crystal; space group; system; theory; remark; E_f [eV]
In3Ga3Al2P8; P-4; neutral Al vacancy (site 2 of 2), 32-atom cell, from the pure elements; r2SCAN+D3(BJ); -; 5.4
orthorhombic InPd₂Ti₂Sb; #43; point defect Pdᵢ⁰, 24-atom simulation cell, with respect to the elemental phases; r2SCAN; -; 0.0
triclinic ordered In₀.₁₂₅Ga₀.₇₅Al₀.₁₂₅Sb; #1; point defect V(Ga)⁰ (site 5 of 6), 32-atom simulation cell, with respect to the elemental phases; r2SCAN; doubtful; 2.5
tetragonal CuNi₄Y₂P₃; #115; point defect V(Cu)⁰, 40-atom simulation cell, with respect to the elemental phases; r2SCAN+rVV10; doubtful: it includes the strain energy of another functional's geometry; -0.4
PtSe₂Br₂; -; point defect V(Br)⁰ in a sheet, 20-atom simulation cell, with respect to the elemental phases; HSE06; -; 1.2
tetragonal Al₄Mo₁₁Nb; #121; point defect V(Mo)⁰ (site 1 of 3), 32-atom simulation cell, with respect to the elemental phases; r2SCAN; -; 3.9
cubic PdBi₂; #225; point defect V(Bi)⁰, 24-atom simulation cell, Pd-rich chemical potentials; HSE06; doubtful: it includes the strain energy of another functional's geometry; 0.8
rhombohedral CrScS₃; #148; point defect V(Sc)⁰, 30-atom simulation cell, with respect to the elemental phases; r2SCAN; -; 7.5
Ti6CN2O3; P-1; neutral N vacancy, 36-atom cell, from the pure elements; LDA; doubtful: it includes the strain energy of another functional's geometry; 4.9
ZrTa2C3; Immm; neutral Zr vacancy, 30-atom cell, from the pure elements; MACE-MPA-0 (machine-learned potential); -; 5.3
trigonal In₂Mg₇; #162; point defect Mg(In)⁰, 27-atom simulation cell, In-rich chemical potentials; r2SCAN; -; 0.2
orthorhombic Ti₃TaC₄; #65; point defect V(Ti)⁰ (site 1 of 2), 32-atom simulation cell, with respect to the elemental phases; MACE-MPA-0 (machine-learned potential); doubtful: the cell's symmetry or starting geometry may have kept it from a lower structure; 7.0